Computed values

1. cubic Mo₂NO₆Sc (Pa3̄, no. 205): DFT (r2SCAN) V/N 18.9 Å3/atom
2. chalcopyrite Sb₂SiZn, gap: own, wavelength: 589, thickness: 500: r²SCAN with independent particles and r²SCANh's gap, at long wavelengths zero-frequency IPA refractive index n(0) 3.56, Δn(ω→0) in the IPA 0.025